Calculations on orthorhombic HfAu3 (Pmmn) ((100) top surface, current along [001], single crystal with fully diffuse surfaces, with the a axis shorter than b) with r²SCAN + a Boltzmann size-effect model (remark: not checked against measurements; its bulk resistivity comes from a calculation that missed its lab check) yield a resistivity at 295 K for a film thickness of 5 nm of 55.0 μΩ-cm, a resistivity at 295 K for a film thickness of 10 nm of 44.7 μΩ-cm and a resistivity at 295 K for a film thickness of 20 nm of 39.3 μΩ-cm.

Calculations on the gas-phase protolysis ZrCl3F + HF → ZrCl2F2 + HCl with PW6B95-D3(BJ)//ωB97X-D3(BJ) (remark: the same calculation in ωB97M-V missed its lab check on transition metals' reaction enthalpies) yield a H(products) − H(reactants) at 298 K of -20.6 kJ mol⁻¹.